Calculated properties

- gas-phase reaction Ru(chd)(CO)2 + Si(NH2)(OSiH3)3 → RuH(NHSi(OSiH3)3)(chd)(CO)2, second reactant: a molecular model of an amino group on oxide; surface modeled: silicon oxynitride; chd: 1,3-cyclohexadiene: transition-state theory with Eckart tunneling on ωB97M-V//ωB97X-D3(BJ) (remark: not checked against measurements; the pair has a much lower bound form, so the molecule may stay on the site instead) log10 k_HPL at 100 °C (k in cm³/molecule/s) -25.2, log10 k_HPL at 200 °C (k in cm³/molecule/s) -23.7, log10 k_HPL at 300 °C (k in cm³/molecule/s) -22.7, log10 k_HPL at 400 °C (k in cm³/molecule/s) -21.9
- bare Ru(0001), C atom (in CH3; bonded to 3 H, and to 3 Ru of the surface) of the adsorbed product of the step OMe* → O* + CH3* (earlier: OMe is adsorbed alone), coverage 0.99 per nm²: RPBE ΔSCF on r2SCAN+rVV10 geometries (remark: the product may have lower forms) C 1s binding energy (referenced to the Fermi level, calibrated to one measured line) 284.19 eV
- Mo₂N (I4₁/amd), free-standing (101) slab, 0.75 nm thick,, 12 atomic planes, both surfaces ending in Mo 0.94 Å above the adjacent Mo/N plane as cut, [11̄1̄] transport direction, at 300 K: RPBE on rescaled r2SCAN geometries (remark: not checked against measurements) ballistic conductance per unit width at E − E_F = -0.2 eV 6.41 G₀/nm, ballistic conductance per unit width at E − E_F = -0.1 eV 5.50 G₀/nm, ballistic conductance per unit width at E − E_F = +0.1 eV 5.16 G₀/nm, ballistic conductance per unit width at E − E_F = +0.2 eV 4.30 G₀/nm
- stack of pseudomorphic Ge on Si(001), interface #1: HISS (remark: not checked against measurements) conduction band offset (CBM of Si less that of Ge) -0.29 eV
- amorphous InGaZnO4 of low density (5.24 g/cm³), H atom (neighbours Ga at 1.65 Å (which has 4 O), Zn at 1.72 Å (3 O); nearest O at 2.76 and 2.77 Å) at an O vacancy holding one H (charge -1; as H on metal; the missing O was bonded to 1 In, 1 Ga and 1 Zn; nearest metals Ga at 1.7 Å, Zn at 1.9 Å, Zn at 2.9 Å, In at 3.2 Å and In at 3.6 Å): HSE06 on r2SCAN geometries (remark: such values missed their lab check, which had only other elements; a learned potential made the glass; it may ionize in a larger cell; metals trap two of the electrons, and in HSE06 such forms are almost never as stable as charge +1) C_Q(²H) 0.087 MHz, electric field gradient asymmetry parameter 0.10
- short-circuited Ru(0001)/wurtzite AlN(0001)/Ru(0001) capacitor, 8 cation planes thick, hcp Ru strained to fit the film, abrupt single-domain model: r2SCAN+rVV10 (remark: this method missed its lab check; sensitive to the k-mesh; includes any change in the interface's bonding) n-type Schottky barrier for P away from the electrode relative to P toward it -0.15 eV, change in electron Schottky barrier height on polarization reversal, scaled to a thick film (P away from minus toward the electrode) -0.15 eV, λ_eff -0.005 Å
- isolated system of one neutral helium atom and one neutral mercury atom, lowest-energy spin-unrestricted solution found: scalar-relativistic r2SCAN net number of unpaired electrons at 0.35 Å 2, net number of unpaired electrons at 0.4 Å 2, net number of unpaired electrons at 0.45 Å 0.00, net number of unpaired electrons at 0.5 Å 0.00, net number of unpaired electrons at 0.6 Å 0.00, net number of unpaired electrons at 0.7 Å 0.00
- hydroxylated m-HfO₂(1̄11) with 2.3 terminal and 2.3 bridging OH groups per nm², band of the bend of OH bonded to two Hf (the lower in wavenumber of 2 such; one mode per cell) at the reacting site after the step O-H* + SiMe2(NMe2)2 → O-SiMe2(NMe2)* + HNMe2, 1.3 nm² supercell: DFT (PBEsol) (remark: not checked against measurements; the product may have lower forms) per-cell infrared absorption intensity for light polarized normal to the surface 4.6 km/mol
- Sb 6-mer on monolayer hexagonal BN, lowest in energy among the flat-lying isomers: r2SCAN+rVV10 minimum intra-cluster Sb-Sb bond length 2.68 Å, nearest-neighbor distance to a surface B atom 3.62 Å, Bader net charge on the supported cluster (positive = electron-deficient) 0.08 e, total Hirshfeld spin moment of the cluster 1.8 Bohr magnetons, adhesion energy from a single-point free-cluster reference at the supported geometry (positive if bound) 0.88 eV
- amorphous In-Ga-Zn oxide (In:Ga:Zn = 5:1:3), O atom (bonded to 2 In and 1 Ga; 2.90 Å from the defect) at an O vacancy holding one H (charge +1; as H on metal; the missing O was bonded to 3 In and 1 Zn; nearest metals In at 1.9 Å, In at 2.5 Å, In at 2.5 Å, Zn at 2.6 Å and In at 3.3 Å): LAK on r2SCAN geometries (remark: such values missed their lab check; a learned potential made the glass; includes a lasting rearrangement of the glass) ¹⁷O quadrupole coupling constant (C_Q) 4.20 MHz
- zinc-blende AlAs (F4̄3m), N atom occupying an As lattice site (NAs), neutral charge state, defect density 1×10²⁰ cm⁻³: HSE06 (partly with r2SCAN force constants) + T-matrix and Boltzmann transport (remark: the same calculation in r2SCAN missed its lab check) κ_L (300 K, defect mass perturbation only) 59.3 W/mK, LTC at 300 K with the defect modelled solely by changes in interatomic force constants 56.8 W/mK
- ZB InP, Ca atom occupying an In lattice site (CaIn), charge state -1, free-carrier scattering neglected, defect concentration 1 × 10²⁰ cm⁻³: r2SCAN + T-matrix and Boltzmann transport (remark: this method missed its lab check on dopants that give free carriers) κ_L (300 K, defect mass perturbation only) 37.8 W/mK
- isolated system of one neutral silicon atom and one neutral argon atom, lowest-energy spin-unrestricted solution found: scalar-relativistic r2SCAN net number of unpaired electrons at 1.5 Å 2, net number of unpaired electrons at 1.6 Å 2, net number of unpaired electrons at 1.8 Å 2, net number of unpaired electrons at 2 Å 2, net number of unpaired electrons at 2.2 Å 2, net number of unpaired electrons at 2.4 Å 2
- neutral loss of PH₃ on electron ionization of gaseous Fe(CO)₃(PH₃) (products: Fe(CO)₃⁺ + PH₃ + 2 e⁻): ωB97M-V//ωB97X-D3(BJ) (remark: not checked against measurements; far from the other functionals; a ground state's spin is unsure) thermodynamic threshold energy at 0 K 7.78 eV
- H-terminated Si(110) (apart from the reaction site), band of the bend of SiH bonded to two Cl and Si (the lower in wavenumber of 2 such; one mode per cell) at the reacting site after the step SiH2Cl2(g) → SiHCl2* + H* (at two bonded surface atoms (bare Si and bare Si)), 1.3 nm² supercell: r2SCAN+rVV10 (remark: not checked against measurements; this method's intensities are noisy on Si and Ge, and weak ones by twofold or more; the product may have lower forms) per-cell infrared absorption intensity for light polarized normal to the surface 63 km/mol
- S substituting for Si at the coincidence interface of Si-terminated NiSi2(111) with Ti-terminated TiN(111), one solute atom per 0.88 nm², matched at 7:12 surface cells, rotated by 10.9°, TiN strained by -2.8% and -2.8%: DFT (PBEsol) (remark: the same calculation in r2SCAN missed its lab check; an idealized interface, with no sites tried inside the TiN; the conductor would break within itself first) Δ(2γ_int) per solute atom in the Rice-Wang model, solute on the TiN fracture surface (negative = embrittling) -2.53 eV
- reaction step from WOF₄* and AlH₂* to WOF₃* and AlH₂F* on the W(110) facet: harmonic transition-state theory on optB88-vdW//rev-vdW-DF2 (remark: the same calculation in rev-vdW-DF2 missed its lab check on barriers) 200 °C forward rate constant per site at unit coverages, log10(k/s⁻¹) 9.4, 300 °C forward rate constant per site at unit coverages, log10(k/s⁻¹) 9.9, 400 °C forward rate constant per site at unit coverages, log10(k/s⁻¹) 10.2, log10 of the site-normalized backward rate constant in s⁻¹ at unit coverages, 300 °C -5.4
- [11̄0]-axis (111) symmetric tilt GB in rutile-structured SnO₂: r2SCAN meta-GGA (remark: not checked against measurements) ideal work of separation 3.16 J m-2
- the gas-phase dissociative electron attachment e⁻ + InHMe → InH + CH3⁻: CCSD(T)//ωB97X-D3(BJ) (remark: not checked against measurements) thermodynamic threshold energy at 0 K 1.00 eV
- bare α-Al2O3(0001), C atom (bonded to H, 2 C and Ru; one of 8 alike) of intact adsorbed Ru(EtCp)2, coverage 0.73 per nm²: r2SCAN on r2SCAN+rVV10 geometries net Bader charge of the carbon atom in the ground state -0.13 e, Q_Bader of C (final state, incl. core-hole charge) -1.22 e, increase in the adsorbate's Bader electron population with the core hole (an overestimate of the charge transfer) 0.10, range of initial-state C 1s core-level shifts among like atoms (max − min) 0.58 eV
- amorphous SiO₂ surface with an OH density of 4.1 nm⁻², reaction Ru(chd)(CO)3 → Ru(chd)(CO)2* + CO (Ru(chd)(CO)3 = tricarbonyl(1,3-cyclohexadiene)ruthenium) at a full inhibitor layer of acetic acid (bound by AcOH + OH* → C2H3O2* + H2O; 3.4 per nm²), less one molecule per cell,, surface cell area 1.45 nm², p = 10 Pa: transition-state theory on rev-vdW-DF2//r2SCAN+rVV10 (remark: not checked against measurements; one patch of a glass that a learned potential made; the slab has a lower form; with estimated vibrations) log10 of net reaction events per site per second at 150 °C, disregarding competing reactions -13.2, log10 of net reaction events per site per second at 250 °C, disregarding competing reactions -10.7, log10 of net reaction events per site per second at 350 °C, disregarding competing reactions -8.9
- CaCo₂Si₂ (I4/mmm), orientation-averaged, single crystal, diffuse surface scattering (p = 0): RPBE + a Boltzmann size-effect model (remark: not checked against measurements; its bulk resistivity comes from a calculation that missed its lab check) ρ(295 K) of a square wire, w = h = 5 nm 44.8 μΩ cm, ρ(295 K) of a square wire, w = h = 10 nm 28.9 μΩ cm, ρ(295 K) of a square wire, w = h = 20 nm 20.8 μΩ cm, ρ(295 K) of a square wire, w = h = 50 nm 16.0 μΩ cm
- polar tetragonal (P4mm) BaTiO₃(001) slab between the (001) faces of two short-circuited iridium electrodes, 16 cation planes thick, ending in TiO2 below and BaO above, fcc Ir strained to fit the film, abrupt single-domain model, at the top electrode: PBEsol with a finer k-mesh on r2SCAN+rVV10 geometries (remark: the same calculation in r2SCAN+rVV10 missed its lab check; carriers spilled into the film in r2SCAN+rVV10, so barriers and fields reflect a pinned band edge, not the interface; includes any change in the interface's bonding) n-type Schottky barrier for P away from the electrode relative to P toward it -0.85 eV
- the Σ35 (513)[11-2] symmetric tilt grain boundary in fcc Ir: r2SCAN meta-GGA radius of the largest interstitial hole, to the nearest nucleus 2.08 Å
- cubic BAs, Zn interstitial defect (Znᵢ), charge state +2, free-carrier scattering neglected, defect concentration 1 × 10²⁰ cm⁻³: PBEsol (partly with r2SCAN force constants) + T-matrix and Boltzmann transport (remark: the same calculation in r2SCAN missed its lab check on dopants that give free carriers) average phonon-defect scattering rate at 1.5 THz 0.41 ns⁻¹, average phonon-defect scattering rate at 2 THz 1.8 ns⁻¹, average phonon-defect scattering rate at 3 THz 33 ns⁻¹, average phonon-defect scattering rate at 4 THz 110 ns⁻¹, average phonon-defect scattering rate at 6 THz 91 ns⁻¹, average phonon-defect scattering rate at 8 THz 54 ns⁻¹
- bare copper(100), butanethiol adsorbed, 1.01 nm² surface unit cell: transition-state theory on rev-vdW-DF2//r2SCAN+rVV10 (remark: this method missed its lab check on desorption) k_B T² d ln k_des/dT for molecular desorption at 250 °C 0.92 eV, log10 of the molecular desorption rate constant in s⁻¹ at 150 °C 6.3, log10 of the molecular desorption rate constant in s⁻¹ at 250 °C 8.4, log10 of the molecular desorption rate constant in s⁻¹ at 350 °C 9.8, log10 of the molecular desorption rate constant in s⁻¹ at 450 °C 10.8
- β-Si3N4(0001) with 6.0 NH2 and 6.0 NH per nm², etch step (*N)2(*NH)Si(OH) + HF(g) → (*N)2(*NH)SiF + H2O(g) (HF replacing OH), 1.50 nm² cell: HSE06-D3(BJ)//r2SCAN+rVV10 (remark: r2SCAN+rVV10 missed its lab check on barriers) E_act (adsorbed reactants → TS) 1.75 eV, relative TS energy (separated reactants = 0) 1.08 eV, ΔE‡_rev (adsorbed products → TS) 1.77 eV
- subsurface O interstitial at the Si-terminated (112) surface of tetragonal MoSi₂, O adlayer at 4.8 at./nm² (4 at./cell), most weakly held atom buried at its energetically preferred site 2.15–4.3 Å down, rest of the layer still on the surface: rev-vdW-DF2 (remark: a host atom moved far off its site) O z-coordinate relative to the top atoms of the clean slab (positive towards vacuum) -2.84 Å, shortest O–Si distance 1.74 Å, shortest O–Mo distance 2.14 Å, minimum separation between this O and the remaining O adatoms 4.92 Å, q_Bader(O) -1.37 e
- Ga-substituted m-phase Hf₀.₅Zr₀.₅O₂ (P21/c) with a Ga cation fraction of 12.5% and a compensating O-vacancy fraction of 3.12%, in-plane cell vectors of the polar phase's (001) plane scaled by -2% biaxial strain, own orientation of lowest energy, one special quasi-random Hf₁₄Zr₁₄Ga₄O₆₂ cell: r2SCAN+rVV10 effective coordination number of oxygen 3.3, d_mean(O), bond length 2.088 Å
- gas-phase dissociative electron attachment e⁻ + Ta(NtBu)H3 → TaH3⁻ + NtBu: r2SCAN-D4//ωB97X-D3(BJ) (remark: not checked against measurements) thermodynamic threshold energy at 0 K 5.52 eV
- clean (101̄0) surface of AlN, reaction Mg (adatom) + Al (top layer) → Mg (top layer) + Al (adatom) (incorporation of an adatom), surface cell area 1.23 nm²: r2SCAN+rVV10 (remark: not checked against measurements) ΔE of incorporation (negative = energetically favorable) 0.26 eV
- P42/nmc-phase Hf₀.₅Zr₀.₅O₂ whose cation sites are 3.12% Mg and whose O sites are 1.56% vacant, the vacancies compensating the dopant, 0 GPa, Zr₁₆Hf₁₅MgO₆₃ quasirandom supercell, single configuration: r2SCAN+rVV10 (remark: the cell is held, and may deform if free) mean BEC of Mg 2.30 e, mean BEC of Hf 5.26 e, mean BEC of Zr 5.38 e, mean BEC of O -2.66 e